{"compound": "Al(C2H5)2(hfac) adsorbed on Al-terminated θ-CuAl2(001)", "system": "hfac: hexafluoroacetylacetonate", "method": "rev-vdW-DF2", "vibrational zero-point energy change accompanying adsorption [eV]": -0.04, "net Bader charge of the adsorbate [e]": -1.88, "change in work function due to adsorption of one adsorbate per 1.83 nm² [eV]": 0.30, "largest harmonic frequency of the adsorbed species [1/cm]": 3087}
{"compound": "CH3C(CH3)NH on Mo(110)", "method": "rev-vdW-DF2", "vibrational zero-point energy change accompanying adsorption [eV]": -0.02, "net Bader charge of the adsorbate [e]": -0.85, "change in work function due to adsorption of one adsorbate per 1.12 nm² [eV]": -0.53, "largest harmonic frequency of the adsorbed species [1/cm]": 3207}
{"compound": "Mo((CH3)3CN)2(N(CH3)2)2 adsorbed on Si-terminated hexagonal MoSi2(10-11)", "method": "rev-vdW-DF2", "remark": "some starts fell apart, so it may be short-lived", "vibrational zero-point energy change accompanying adsorption [eV]": 0.17, "net Bader charge of the adsorbate [e]": -1.56, "change in work function due to adsorption of one adsorbate per 1.78 nm² [eV]": -1.35, "largest harmonic frequency of the adsorbed species [1/cm]": 3105}
{"compound": "CH3CH2CH3/TaSi2(10-12) (Si-terminated)", "method": "rev-vdW-DF2", "vibrational zero-point energy change accompanying adsorption [eV]": 0.01, "net Bader charge of the adsorbate [e]": -0.04, "change in work function due to adsorption of one adsorbate per 1.53 nm² [eV]": -0.06, "largest harmonic frequency of the adsorbed species [1/cm]": 2997}
{"compound": "CH2CHOH on Pt(111)", "method": "rev-vdW-DF2", "vibrational zero-point energy change accompanying adsorption [eV]": 0.04, "net Bader charge of the adsorbate [e]": 0.13, "change in work function due to adsorption of one adsorbate per 1.29 nm² [eV]": -0.50, "largest harmonic frequency of the adsorbed species [1/cm]": 3587}
{"compound": "SiHF3 on Rh(111)", "method": "rev-vdW-DF2", "remark": "some starts fell apart, so it may be short-lived", "vibrational zero-point energy change accompanying adsorption [eV]": 0.02, "net Bader charge of the adsorbate [e]": -0.05, "change in work function due to adsorption of one adsorbate per 1.01 nm² [eV]": -0.58, "largest harmonic frequency of the adsorbed species [1/cm]": 2292}
{"compound": "Si3H8 on the Ni/Si-terminated (111) surface of NiSi", "method": "rev-vdW-DF2", "remark": "some starts fell apart, so it may be short-lived", "vibrational zero-point energy change accompanying adsorption [eV]": -0.01, "net Bader charge of the adsorbate [e]": -0.05, "change in work function due to adsorption of one adsorbate per 1.16 nm² [eV]": -0.35, "largest harmonic frequency of the adsorbed species [1/cm]": 2168}
{"compound": "CH3F/Al3Ta(110) (Al-terminated)", "method": "rev-vdW-DF2", "vibrational zero-point energy change accompanying adsorption [eV]": 0.03, "net Bader charge of the adsorbate [e]": -0.10, "change in work function due to adsorption of one adsorbate per 1.4 nm² [eV]": -0.44, "largest harmonic frequency of the adsorbed species [1/cm]": 3078}
{"compound": "SiH2Cl2/Mo5Si3(110) (Si-terminated)", "method": "rev-vdW-DF2", "vibrational zero-point energy change accompanying adsorption [eV]": -0.03, "net Bader charge of the adsorbate [e]": -0.46, "change in work function due to adsorption of one adsorbate per 1.01 nm² [eV]": 0.21, "largest harmonic frequency of the adsorbed species [1/cm]": 1613}
{"compound": "PtF3 adsorbed on Si-terminated PtSi(011) (axes b < a < c)", "method": "rev-vdW-DF2", "remark": "some starts fell apart, so it may be short-lived", "vibrational zero-point energy change accompanying adsorption [eV]": 0.03, "net Bader charge of the adsorbate [e]": -1.60, "change in work function due to adsorption of one adsorbate per 1.58 nm² [eV]": 0.79, "largest harmonic frequency of the adsorbed species [1/cm]": 543}
{"compound": "RuO4 adsorbed on Ru(10-11)", "method": "rev-vdW-DF2", "remark": "some starts fell apart, so it may be short-lived", "vibrational zero-point energy change accompanying adsorption [eV]": -0.03, "net Bader charge of the adsorbate [e]": -2.25, "change in work function due to adsorption of one adsorbate per 0.93 nm² [eV]": 0.29, "largest harmonic frequency of the adsorbed species [1/cm]": 586}
{"compound": "NH3 on the Si-terminated C49-TiSi2(021) surface (a < c < b)", "method": "rev-vdW-DF2", "vibrational zero-point energy change accompanying adsorption [eV]": 0.11, "net Bader charge of the adsorbate [e]": 0.02, "change in work function due to adsorption of one adsorbate per 1.36 nm² [eV]": -0.51, "largest harmonic frequency of the adsorbed species [1/cm]": 3419}
{"compound": "IrF6 adsorbed on Si-terminated IrSi(011) (axes b < a < c)", "method": "rev-vdW-DF2", "vibrational zero-point energy change accompanying adsorption [eV]": -0.02, "net Bader charge of the adsorbate [e]": -1.84, "change in work function due to adsorption of one adsorbate per 1.57 nm² [eV]": 1.46, "largest harmonic frequency of the adsorbed species [1/cm]": 632}
{"compound": "atomic I surface species on the Si-terminated (111) face of NiSi2", "method": "rev-vdW-DF2", "vibrational zero-point energy change accompanying adsorption [eV]": 0.01, "net Bader charge of the adsorbate [e]": -0.43, "change in work function due to adsorption of one adsorbate per 1.15 nm² [eV]": 0.17, "largest harmonic frequency of the adsorbed species [1/cm]": 130}
{"compound": "WO2 on W(110)", "method": "rev-vdW-DF2", "vibrational zero-point energy change accompanying adsorption [eV]": 0.03, "net Bader charge of the adsorbate [e]": -1.19, "change in work function due to adsorption of one adsorbate per 1.14 nm² [eV]": -0.01, "largest harmonic frequency of the adsorbed species [1/cm]": 645}
{"compound": "cyclo[CH(CH2CH3)CH2CH2CH2CH2](ads) on Co(0001)", "method": "rev-vdW-DF2", "vibrational zero-point energy change accompanying adsorption [eV]": -0.06, "net Bader charge of the adsorbate [e]": -0.06, "change in work function due to adsorption of one adsorbate per 0.85 nm² [eV]": -0.73, "largest harmonic frequency of the adsorbed species [1/cm]": 3007}
{"compound": "Sc(MeCp)3 adsorbed on Al/Sc-terminated Al3Sc(111)", "method": "rev-vdW-DF2", "vibrational zero-point energy change accompanying adsorption [eV]": 0, "net Bader charge of the adsorbate [e]": -0.21, "change in work function due to adsorption of one adsorbate per 2.03 nm² [eV]": -1.13, "largest harmonic frequency of the adsorbed species [1/cm]": 3157}
{"compound": "AlClI2 adsorbed on Al-terminated γ-TiAl(110)", "method": "rev-vdW-DF2", "vibrational zero-point energy change accompanying adsorption [eV]": 0.01, "net Bader charge of the adsorbate [e]": -1.27, "change in work function due to adsorption of one adsorbate per 1.37 nm² [eV]": 0.43, "largest harmonic frequency of the adsorbed species [1/cm]": 291}
{"compound": "RuF3 on the Ru/Si-terminated CsCl-type RuSi(110) surface", "method": "rev-vdW-DF2", "vibrational zero-point energy change accompanying adsorption [eV]": 0.06, "net Bader charge of the adsorbate [e]": -1.25, "change in work function due to adsorption of one adsorbate per 0.97 nm² [eV]": 1.11, "largest harmonic frequency of the adsorbed species [1/cm]": 611}
{"compound": "CH3CH2NHCH3 on Ir(111)", "method": "rev-vdW-DF2", "vibrational zero-point energy change accompanying adsorption [eV]": 0.06, "net Bader charge of the adsorbate [e]": 0.22, "change in work function due to adsorption of one adsorbate per 1.03 nm² [eV]": -1.33, "largest harmonic frequency of the adsorbed species [1/cm]": 3277}
{"compound": "CH3CCH adsorbed on Si-terminated Mo3Si(110)", "method": "rev-vdW-DF2", "vibrational zero-point energy change accompanying adsorption [eV]": 0.05, "net Bader charge of the adsorbate [e]": -1.24, "change in work function due to adsorption of one adsorbate per 1.35 nm² [eV]": -0.23, "largest harmonic frequency of the adsorbed species [1/cm]": 2990}
{"compound": "SiCl3I/RhSi(011) (MnP-type, Si-terminated, axes b < a < c)", "method": "rev-vdW-DF2", "vibrational zero-point energy change accompanying adsorption [eV]": 0.01, "net Bader charge of the adsorbate [e]": 0.00, "change in work function due to adsorption of one adsorbate per 1.58 nm² [eV]": -0.18, "largest harmonic frequency of the adsorbed species [1/cm]": 571}
{"compound": "Si-terminated HfSi(210) slab with SiBrCl3 adsorbed (bulk axes b < c < a)", "method": "rev-vdW-DF2", "vibrational zero-point energy change accompanying adsorption [eV]": 0.01, "net Bader charge of the adsorbate [e]": -0.12, "change in work function due to adsorption of one adsorbate per 1.07 nm² [eV]": -0.37, "largest harmonic frequency of the adsorbed species [1/cm]": 584}
{"compound": "O3 on Ni(111)", "method": "rev-vdW-DF2", "remark": "a stray imaginary mode, so a lower structure may lie near; some starts fell apart, so it may be short-lived", "vibrational zero-point energy change accompanying adsorption [eV]": -0.01, "net Bader charge of the adsorbate [e]": -1.07, "change in work function due to adsorption of one adsorbate per 0.85 nm² [eV]": 0.39, "largest harmonic frequency of the adsorbed species [1/cm]": 666}